Simulation summary

At the PBEsol level, Co8CuIrAl10 (P2/m) shows an atomic volume of 11.7 A^3/atom.
According to r2SCAN, the Cd_In defect in ordered In0.25Ga0.5Al0.25Sb (P-4m2) (1-in-4 replacement) has a unit-cell parameter a of 4.393 Å, a lattice parameter c of 12.61 Å, an average distance from the dopant site to its 4 nearest neighbors of 2.784 Å and a volume change per atom of -0.338 %.
At the PET-OMat-S (machine-learned potential) level, the ordered RhIn0.2Al0.8 (101) surface (P4/mmm) (8.7 Å thick film) shows a surface energy per unit area of 2.13 J/m².
According to PBEsol, a neutral H interstitial in LaCo12B6 (R-3m) (38-atom cell) has a maximum host-atom displacement of 0.111 Å.
At the r2SCAN level, NiPtBi3 (P21/m) shows an atomic volume of 23.5 A^3/atom.
According to r2SCAN, the Ta3Ru2Al (110) surface (P4/mmm) (4.2 Å thick film) has a surface energy per unit area of 2.35 J/m².
At the PBEsol level, Hf4Pd (I4/mmm) shows a density of states within about 0.4 eV of the Fermi energy of 1.004 states/eV per atom.
At the SG4 level, the AuAg5Zn6 (100) surface (C2/m) (13.5 Å thick film) (remark: doubtful: the k-mesh, or the interpolation on it, may be too coarse) shows a work function Φ of 4.61 eV.
According to r2SCAN, K2Li2ThS4 (C2/m) (remark: doubtful) has a me* of 1.00 m_0.
At the HSE06 level, Ge5Si (P21/m) shows a unit-cell parameter a of 6.901 Å, a b of 3.991 Å, a lattice parameter c of 9.763 Å, a ρ of 4.831 g/cm3, a mean nearest-neighbor separation of 2.422 Å and a conventional unit cell angle β of 90.06 degrees.
According to r2SCAN, the neutral V_Ni defect (site 3 of 3) in ZrNi5Al4 (P4/mmm) (40-site supercell) has a maximum host-atom displacement of 0.086 Å.
At the r2SCAN level, HfNbWC3 (P3m1) shows a density of states within about 0.2 eV of the Fermi energy of 0.331 states/eV per atom.
According to PBEsol, the YMoN3 (010) surface (P21/m) (5.4 Å thick film) has a surface energy per unit area of 1.38 J/m².
According to r2SCAN, the Si_Ge defect in HgGeSb2 (I-42d) (1-in-10 replacement) has a unit-cell parameter a of 6.378 Å, a lattice parameter c of 12.35 Å, an average distance from the dopant site to its 4 nearest neighbors of 2.611 Å and a volume change per atom of -0.374 %.
According to r²SCAN-L, the As_Ge defect in tungsten digermanide (I4/mmm) (1-in-18 replacement) has a density of states within about 0.4 eV of the Fermi energy of 0.263 states/eV per atom.
According to PET-OMat-S (machine-learned potential), the CsTlZn2Sb2 (11-20) surface (P-3m1) (6.8 Å thick film) has a surface energy per unit area of 0.25 J/m².
At the r²SCAN+SOC level, a neutral Ga-on-Hf antisite in Sc2HfGa5 (I4mm) (64-atom cell, from the pure elements) (remark: doubtful: it includes the strain energy of another functional's geometry) shows a defect formation enthalpy ΔHf of 1.21 eV.
At the PBEsol level, the (101) surface of HfPdZn4 (P4/mmm) (11.5 Å film) shows a density of states within about 0.2 eV of the Fermi energy of 0.521 states/eV per atom.
At the MN15-L level, Sb4SiSe8 (F-43m) shows a median energy of optical excitations of 3.611 eV.
At the HSE06 level, the silver sulphide (001) surface (P212121) (3.5 Å thick film) shows a calculated direct gap Eg,dir of 1.499 eV. When bulk Ag2S (monoclinic, P21/c) is measured, the band gap is 1.0 eV.
According to mBEEF, Sn2TiSe6 (P-31m) (remark: doubtful: it includes the strain energy of another functional's geometry) has an E_f of -0.50 eV per atom.
At the HISS level, the ScAlGe (100) surface (P4/nmm) (15.4 Å thick film) shows a work function Φ of 4.02 eV.
According to HSE06, the Cu_Ni defect (site 3 of 4) in CaY3Ni8 (Cm) (1-in-24 replacement) has a density of states within about 0.4 eV of the Fermi energy of 0.443 states/eV per atom.
At the PBEsol level, the Cu_Ga defect in Ba5Ga2Al3Sn (P-6m2) (1-in-6 replacement) shows a substitution energy E_sub of 1.08 eV.